Computed values

We ran PBEsol on HfZr3O8 [P-4m2] (-0.8% biaxial strain in the (110) plane) and found that its cell parameter a is 3.571 angstrom, its unit-cell edge length c is 10.26 angstrom, its density is 7.366 g/cm^3, its average nearest-neighbor distance is 2.073 angstrom, its shortest Zr–neighbor distance in the first coordination shell is 2.074 angstrom and its d_max from Zr to its first coordination shell is 2.075 angstrom.

We ran PBE+U on hexagonal CoMnEu3C6 [P63/m, no. 176] and found that its cell parameter a is 8.249 angstrom and its unit-cell edge length c is 5.272 angstrom.